Computed values

inverse trirutile Cr₂WO₆ in P4₂/mnm / hybrid DFT (HSE06) / calculated direct gap E_g^dir 3.08 eV